| Crystal | Symmetry | Case | Theory | Result |
|---|---|---|---|---|
| lithium calcium silver chloride LiCa2AgCl6 | R3 | at 2 GPa | r2SCAN meta-GGA | median of the energy distribution of optical transitions 9.835 eV |
| barium bismuth sulfide BaBi2S4 | Cmcm | - | r2SCAN meta-GGA | median of the energy distribution of optical transitions 3.756 eV |
| InAl3BP5 | R3m | - | DFT (PBEsol) | median of the energy distribution of optical transitions 4.518 eV |
| yttrium indium tantalum oxide YInTa2O8 | P2 | - | r2SCAN meta-GGA | median of the energy distribution of optical transitions 8.790 eV |
| CaIrO3-type MgGeO3 | - | - | optB86b-vdW | median of the energy distribution of optical transitions 10.54 eV |
| MoO3-II | P21/m | +4.5% shear strain between [100] and [010] | EV93 | median of the energy distribution of optical transitions 5.408 eV |
| GeHfO3 | P4mm | - | HLE17 | median of the energy distribution of optical transitions 6.891 eV |
| Cd5ZnSSe5 | P3m1 | - | r2SCAN meta-GGA | median of the energy distribution of optical transitions 5.360 eV |
| HfZrSi4C6 | Cm | - | r2SCAN meta-GGA | median of the energy distribution of optical transitions 4.950 eV |
| Cu2CdSiS4 | Pmn21 | at 5 GPa | DFT (PBEsol) | median of the energy distribution of optical transitions 5.289 eV |
| chromium silicide CrSi2 | Fddd | +3.38% shear strain between [010] and [100] | TASK | median of the energy distribution of optical transitions 3.004 eV |
| tin gallium fluoride SnGaF5 | C2/c | - | DFT (PBEsol) | median of the energy distribution of optical transitions 7.484 eV |
| calcium nickel fluoride CaNiF6 | R-3 | +2.4% biaxial strain in the (11-20) plane | DFT (PBEsol) | median of the energy distribution of optical transitions 4.833 eV; strain energy Es 1.647 meV atom⁻¹; average of the two in-plane principal stresses (tension taken as positive) 1.324 GPa |
| SrBi2O6 | P-31m | +1% uniaxial strain along [11-20] | MS1 | median of the energy distribution of optical transitions 7.071 eV; strain energy Es 0.488 meV atom⁻¹; axial stress under uniaxial loading (tensile positive) 1.101 GPa |
| Xe | Im-3m | at 1 GPa | rVV10 | median of the energy distribution of optical transitions 9.416 eV |
| C6H12N2O4 | P-1 | - | r2SCAN+rVV10 | median of the energy distribution of optical transitions 12.08 eV |
| copper indium aluminum selenide Cu2InAlSe4 | C2 | - | r2SCAN0 | median of the energy distribution of optical transitions 6.869 eV |
| rubidium magnesium bismuth chloride RbMgBiCl6 | P312 | at 1.5 GPa | DFT (PBEsol) | median of the energy distribution of optical transitions 8.049 eV |
| Cd3HgS4 | R3m | +3% biaxial strain in the (11-20) plane | r2SCAN meta-GGA | median of the energy distribution of optical transitions 5.205 eV; strain energy Es 12.03 meV atom⁻¹; average of the two in-plane principal stresses (tension taken as positive) 2.658 GPa |
| CaHF | P4/nmm | - | r2SCAN meta-GGA | median of the energy distribution of optical transitions 9.635 eV; energy relative to the ordered F-43m structure -7.519 meV atom⁻¹ |
| In2SSe2 | I41md | at 2 GPa | r2SCAN meta-GGA | median of the energy distribution of optical transitions 5.696 eV |
| Na3SF | Pm-3m | - | DFT (PBEsol) | median of the energy distribution of optical transitions 6.296 eV |
| barium lanthanum niobium oxide BaLa2Nb2O9 | I4/mmm | - | r2SCAN meta-GGA | median of the energy distribution of optical transitions 7.995 eV |
| cadmium niobium oxide CdNb2O6 | C2/m | -2.4% biaxial strain in the (001) plane | DFT (PBEsol) | median of the energy distribution of optical transitions 7.302 eV; strain energy Es 10.86 meV atom⁻¹; average of the two in-plane principal stresses (tension taken as positive) -5.355 GPa |